[B2GP-PLYP-D3(BJ)//ωB97X-D3(BJ)] the gas-phase ion-pair formation e⁻ + SiCl2(OiPr) → SiCl2⁻ + OiPr⁺ (rearranged) + e⁻ (remark: not checked against measurements): thermodynamic threshold energy at 0 K = 7.64 eV